{"compound": "In4SSe5(4 0 1)", "space_group": "C2/m, no. 12", "system": "outermost layer half a layer of Se2S, subsurface In", "method": "r2SCAN+rVV10", "isotropic part of the surface stress tensor (positive for tension) [N/m]": 0.1}